Mo/Si-terminated Cr3Si-type Mo3Si(100) with one H atom adsorbed in each surface cell, 95 Å² surface cell | DFT (r2SCAN) | mean Mo-H bond length between added atoms and substrate 1.90 Å
the 180° domain wall on (100) in polar orthorhombic (Pca21) ZrO2, with the tetragonal pattern kept and the polar layers in register, at -1% biaxial strain across the polar axis | r²SCAN+rVV10 | mean Zr bond length in the bulk-like region of a domain 2.151 Å | average zirconium bond length at the domain wall 2.147 Å | average Zr bond length at the saddle point of domain-wall motion 2.156 Å
O at an interstitial site in low-density amorphous InGaZnO4, ρ = 5.53 g cm⁻³, at a site where it rests at charge 0 as a peroxide ion, with O bonded to Zn at 1.98 Å, In at 2.17 Å, and O bonded to Ga at 1.99 Å, Zn at 2.05 Å, In at 2.57 Å, Fermi level at the conduction band minimum, against ½O2 | DD-PBE0 (remark: a learned potential made the glass; not checked against measurements, and a related check on crystals missed; one site in one model) | defect formation energy E^f[X^q] for q = 0 1.00 eV | defect formation energy E^f[X^q] for q = -2 -1.69 eV
non-crystalline Ga2O3, O atom (bonded to 3 Ga at 1.82 to 1.93 Å), defect-free, quenched sample 4 | r²SCAN with semicore states (remark: such values missed their lab check; a learned potential made the glass) | ¹⁷O C_Q 3.91 MHz
clean (001) surface of C54-TiSi2, reaction [C2H3O2]* + Ru(tmm)(CO)3 → [C2H3O2]Ru(tmm)(CO)2* + CO (Ru(tmm)(CO)3 = tricarbonyl(trimethylenemethane)ruthenium) at a full inhibitor layer of acetic acid (bound by AcOH → C2H3O2* + H*; 3.2 per nm²), 1.57 nm² cell, gas at 10 Pa | transition-state theory on rev-vdW-DF2//r²SCAN+rVV10 (remark: not checked against measurements; the slab has a lower form; with estimated vibrations) | activation energy for reaction out of the adsorbed state from the Arrhenius equation at 250 °C 1.78 eV | log10 of the first-order rate constant for reaction of the adsorbed species, in s⁻¹, at 250 °C -4.0 | log10 of the back-reaction rate constant in s⁻¹ at 250 °C -2.1 | Ea for desorption of the gaseous product (Arrhenius, 250 °C) 1.00 eV | lg(k_des/s⁻¹) for gaseous product desorption, T = 250 °C 6.0 | log10 of the fraction of impinging molecules that react at 250 °C -18.6
bare W(110), ordered monolayer of the sulfonic acid C10H5F17O3S (R-SO3H → RSO3* + ½ H2, R = 1H,1H,2H,2H-perfluorodecyl), 2.83 molecules per nm², 1 per cell | r²SCAN+rVV10 on rev-vdW-DF2 geometries (remark: this kind of calculation missed its lab check; such changes were mostly too negative) | work function difference (coated minus uncoated) -2.14 eV
ion-pair production in the gas phase (e + AsHBr → AsBr⁺ + H⁻ + e) | PBE0-D3(BJ)//ωB97X-D3(BJ) (remark: not checked against measurements) | thermochemical threshold at 0 K 10.88 eV
intermediate in the aqueous cleavage of the Ga-N bond of Ga(OH)2(H2O)-NHGa(OH)2(H2O) (a cluster model of GaN) by HF with H3O⁺, 3 further explicit waters, etchant at 1 mol/L, its parts already together, a path on which the metal first binds the new group; at this point: with the bond whole and a new group other than water on the metal | ωB97M-V/SMD//B3LYP-D4 | Ga-N Wiberg bond order (bond to the leaving group) 0.56 | IAO atomic charge at the Ga centre 1.42 e | IAO charge on the leaving N -0.95 e | Ga–F Wiberg index for the newly created bond 0.59
AlN2Ti (I41/amd), V_N-mediated Zn_N diffusion, an ordered alloy | PBEsol on r²SCAN geometries (remark: not checked against measurements) | solute–vacancy binding energy (positive = attractive) 0.71 eV
HfF4 in the amorphous phase, reaction Hf(CO)* + 4 F* → Hf vacancy + HfF4(CO)(g) at a top Hf atom (originally bonded to 6 F), 1.39 nm² cell | RPBE//r²SCAN+rVV10 (remark: not checked against measurements; one site of one small amorphous model) | E_des of the etch product 0.58 eV
wurtzite GaN alloyed with Y at 16.7% of the cation sites, (0001) film at +1% biaxial strain, one quasi-random Ga40Y8N48 cell, uniform polarization reversal through the layered hexagonal structure | HSE06 on r²SCAN+rVV10 geometries | calculated electronic band gap (at the transition state) 2.72 eV
cleavage of hydrogen from surface-bound CH3CH2CH2, with CH3CH2CH and H both staying adsorbed, on RuAl(100) terminated by aluminum | rev-vdW-DF2 (remark: not checked against measurements) | ΔEr (each adsorbed species calculated separately) 0.79 eV
rhombohedral yttrium oxyfluoride (R-3m), substitutional gadolinium on the yttrium site | DD-RSH-CAM (remark: the host's gap may be too wide; 4f levels left out) | (2+/3+) CTL above the VBM 1.76 eV | (2+/3+) CTL below the CBM 6.76 eV
Ca-Hf co-doped wurtzite GaN with 8.33% Ca and 8.33% Hf on the cation sites, (0001) film at -2% biaxial strain, one quasi-random Ga40Ca4Hf4N48 cell | DFT (r2SCAN) (remark: the same calculation in r2SCAN+rVV10 missed its lab check) | ε∞ (E ⊥ c) 5.52 | high-frequency dielectric constant parallel to the c axis 5.82
Pt2Si2Y (I4/mmm), r2SCAN structure | r²SCAN + Boltzmann transport with a constant mean free path (remark: not checked against measurements) | transverse orbital magnetoresistance Δρ/ρ at Bλ = 100 T nm (averaged over three axes) 0.87 % | transverse orbital magnetoresistance Δρ/ρ at Bλ = 1000 T nm (averaged over three axes) 31 % | orbital LMR at B × MFP = 100 T nm (mean of three axes) 0.31 % | orbital LMR at B × MFP = 1000 T nm (mean of three axes) 10 %
the gas-phase reaction SiHMe(OEt)2 → SiMe(OEt) + EtOH | PBE0-D3(BJ) | magnitude of the imaginary vibrational frequency at the first-order saddle point 1468 cm⁻¹ | Si···H separation in the TS structure for the bond undergoing scission 1.638 Å | Si···O separation in the TS structure for the bond undergoing scission 1.901 Å | O···H separation in the TS structure for the nascent bond 1.251 Å